First-principles data

Formula	Space group	Case	Functional	Remark	Result
WC	P-6m2	free-standing 0.71 nm thick (0001) film, 5 atomic layers, both faces W-terminated, with 6.8 N atoms/nm² adsorbed in an ordered layer on the top face	RPBE on rescaled r2SCAN geometries	-	density of states at the Fermi energy per conductor atom 0.351 states/(eV atom)
Ni	Fm-3m	unsupported nanowire of diameter 0.59 nm with its axis along [100], made, 9 atoms/cell	r2SCAN on rescaled PBEsol geometries	-	DOS at E<sub>F</sub> 1.12 states/(eV atom)
Ir	Fm-3m	Ru randomly substituted for Ir, concentration of 25.0 per 100 host sites	PBEsol	-	DOS at E<sub>F</sub> 0.90 states/(eV atom)
Pt<sub>2</sub>Si	I4/mmm	self-supporting film (orientation (101), thickness 0.66 nm), slab of 6 atomic layers cleaved to leave Pt 0.82 Å above the underlying Si plane on each face	r2SCAN	-	DOS at E<sub>F</sub> 0.201 states/(eV atom)
NiSi	Pnma	Pd randomly substituted for Ni, concentration 24% on the nickel sublattice, 12.0 per 100 sites overall	PBEsol	-	DOS at E<sub>F</sub> 0.28 states/(eV atom)
TaP	I4<sub>1</sub>md	self-supporting film (orientation (100), thickness 1.83 nm), 11-atomic-layer-thick film	PBEsol + non-self-consistent spin-orbit coupling on rescaled r2SCAN geometries	functionals differ widely on its moments	DOS at E<sub>F</sub> 0.297 states/(eV atom)
Pt<sub>2</sub>Al<sub>3</sub>	P-3m1	self-supporting film (orientation (01-12), thickness 0.63 nm), 9-atomic-layer-thick film	PBEsol on rescaled r2SCAN geometries	-	DOS at E<sub>F</sub> 0.365 states/(eV atom)
TaSi<sub>2</sub>	P6<sub>2</sub>22	self-supporting film (orientation (10-11), thickness 0.78 nm), 20 atomic planes thick, silicon outermost on each side, initially 0.67 Å from the silicon plane beneath	RPBE on rescaled r2SCAN geometries	-	DOS at E<sub>F</sub> 0.505 states/(eV atom)
PtAl	P213	free-standing 1.22 nm thick (100) film, 10 atomic layers, both faces Al/Pt-terminated and cut 0.92 Å above the next Al/Pt layer, with 4.2 F atoms/nm² adsorbed in an ordered layer on the top face	PBEsol + non-self-consistent spin-orbit coupling on rescaled r2SCAN geometries	-	density of states at the Fermi energy per conductor atom 0.240 states/(eV atom)
W	Im-3m	Ta randomly substituted for W, concentration of 6.0 per 100 host sites	PBEsol	-	DOS at E<sub>F</sub> 0.42 states/(eV atom)
Co<sub>50</sub>Mo<sub>50</sub> in amorphous form	-	rapid quench from the liquid, moments initialised ferromagnetically	r2SCAN on PBEsol geometries	this functional tends to overestimate metals' moments; a learned potential made the glass	density of states at the Fermi energy N(E<sub>F</sub>) 0.96 states/(eV atom)
NbSi<sub>2</sub>	P6<sub>2</sub>22	unsupported nanowire of diameter 0.59 nm with its axis along [2-1-10], made, 9 atoms/cell, cell formula Nb<sub>3</sub>Si<sub>6</sub>	PBEsol on rescaled r2SCAN geometries	partly reconstructed from the ideal cut; functionals differ widely on its moments	DOS at E<sub>F</sub> 0.862 states/(eV atom)
TiSi<sub>2</sub>	Cmcm	unsupported nanowire of diameter 0.45 nm with its axis along [001], made, 4 atoms/cell, cell formula TiSi<sub>3</sub>	PBEsol on rescaled r2SCAN geometries	partly reconstructed from the ideal cut	DOS at E<sub>F</sub> 0.790 states/(eV atom)
NbAs	I4<sub>1</sub>md	self-supporting film (orientation (100), thickness 0.69 nm), 4 atomic layers thick, top surface covered by an ordered fluorine overlayer at 2.4 atoms nm⁻²	RPBE on rescaled r2SCAN geometries	a slightly lower magnetic state may exist	density of states at the Fermi energy per conductor atom 0.725 states/(eV atom)
Cu<sub>3</sub>Al	Pmmn	self-supporting film (orientation (100), thickness 1.26 nm), 6 atomic planes thick, axes chosen so that a is shorter than b	r2SCAN	-	DOS at E<sub>F</sub> 0.353 states/(eV atom)
ZrN	Fm-3m	randomly placed Cu atoms on Zr sites, 2.9 per 100 lattice sites, or 6% of the Zr sites	LDA on PBEsol geometries	-	DOS at E<sub>F</sub> 0.31 states/(eV atom)
Al<sub>3</sub>Hf	I4/mmm	unsupported nanowire of diameter 1.49 nm with its axis along [100], made, tI8 D0₂₂ lattice, 40 atoms per period along the axis, as Al<sub>30</sub>Hf<sub>10</sub>	RPBE on rescaled r2SCAN geometries	partly reconstructed from the ideal cut; functionals differ widely on its moments	DOS at E<sub>F</sub> 0.637 states/(eV atom)
PtAl<sub>2</sub>	Fm-3m	Pt lattice sites left vacant at random, concentration 17% on the platinum sublattice, 5.8 per 100 sites overall	LDA on PBEsol geometries	-	DOS at E<sub>F</sub> 0.40 states/(eV atom)
Au	Fm-3m	self-supporting film (orientation (111), thickness 1.19 nm), 5 atomic layers thick, top surface covered by an ordered hydrogen overlayer at 6.8 atoms nm⁻²	PBEsol on rescaled r2SCAN geometries	-	density of states at the Fermi energy per conductor atom 0.300 states/(eV atom)
Co	P6<sub>3</sub>/mmc	self-supporting film (orientation (0001), thickness 1.19 nm), 6 atomic layers thick, top surface covered by an ordered oxygen overlayer at 9.6 atoms nm⁻²	PBEsol	-	density of states at the Fermi energy per conductor atom 0.952 states/(eV atom)
OsSi	Pm-3m	self-supporting film (orientation (110), thickness 0.42 nm), 2-atomic-layer-thick film	r2SCAN	-	DOS at E<sub>F</sub> 0.903 states/(eV atom)
Al3Sc	Pm-3m	randomly placed Ar atoms on Sc sites, 2.9 per 100 lattice sites, or 12% of the Sc sites	PBEsol	-	DOS at E<sub>F</sub> 0.34 states/(eV atom)
Ta<sub>2</sub>N	P-3m1	unsupported nanowire of diameter 0.82 nm with its axis along [10-10], made, 21 atoms/cell, cell formula Ta<sub>14</sub>N<sub>7</sub>	r2SCAN	magnetic here, unlike the bulk, perhaps spuriously; another spin state competes	DOS at E<sub>F</sub> 0.272 states/(eV atom)
CoSi<sub>2</sub>	Fm-3m	F randomly substituted for Co, concentration 36% on the cobalt sublattice, 12.1 per 100 sites overall	PBEsol	the lattice partly rebuilt itself on relaxing; a cell changed shape, which a film might not allow	DOS at E<sub>F</sub> 0.23 states/(eV atom)
Ti	P6<sub>3</sub>/mmc	self-supporting film (orientation (10-10), thickness 0.51 nm), 4-atomic-layer slab, Ti-terminated on both sides with an unrelaxed first interlayer spacing of 0.85 Å	r2SCAN	a lower magnetic state may have been missed; magnetic here, unlike the bulk, perhaps spuriously; functionals differ widely on its moments	DOS at E<sub>F</sub> 1.44 states/(eV atom)
Os	P6<sub>3</sub>/mmc	self-supporting film (orientation (0001), thickness 1.08 nm), 5 atomic layers thick, top surface covered by an ordered oxygen overlayer at 7.7 atoms nm⁻²	PBEsol + non-self-consistent spin-orbit coupling on rescaled r2SCAN geometries	-	density of states at the Fermi energy per conductor atom 0.806 states/(eV atom)
AuAl<sub>2</sub>	Fm-3m	self-supporting film (orientation (110), thickness 0.42 nm), 2-atomic-layer-thick film	PBEsol + non-self-consistent spin-orbit coupling on rescaled r2SCAN geometries	-	DOS at E<sub>F</sub> 0.360 states/(eV atom)
Re	P6<sub>3</sub>/mmc	self-supporting film (orientation (10-11), thickness 0.42 nm), 4-atomic-layer slab, Re-terminated on both sides with an unrelaxed first interlayer spacing of 0.35 Å	RPBE on rescaled r2SCAN geometries	-	DOS at E<sub>F</sub> 1.25 states/(eV atom)
TaAs	I41md	free-standing 0.59 nm thick (001) film, 4 atomic layers, unlike faces with the top one Ta-terminated, with 8.4 H atoms/nm² adsorbed in an ordered layer on the top face	PBEsol + non-self-consistent spin-orbit coupling on rescaled r2SCAN geometries	functionals differ widely on its moments; run without spin, though it may be magnetic	density of states at the Fermi energy per conductor atom 0.964 states/(eV atom)
Al<sub>3</sub>Ti	I4/mmm	self-supporting film (orientation (112), thickness 1.37 nm), D0₂₂ structure, 6 atomic layers	r2SCAN	magnetic here, unlike the bulk, perhaps spuriously; functionals differ widely on its moments	DOS at E<sub>F</sub> 0.441 states/(eV atom)
Nb	Im-3m	self-supporting film (orientation (110), thickness 1.17 nm), 5 atomic layers thick, top surface covered by an ordered fluorine overlayer at 6.4 atoms nm⁻²	RPBE on rescaled r2SCAN geometries	-	density of states at the Fermi energy per conductor atom 1.41 states/(eV atom)
NiSi<sub>2</sub>	Fm-3m	Cu randomly substituted for Si, concentration 9% on the silicon sublattice, 5.8 per 100 sites overall	LDA on PBEsol geometries	-	DOS at E<sub>F</sub> 0.22 states/(eV atom)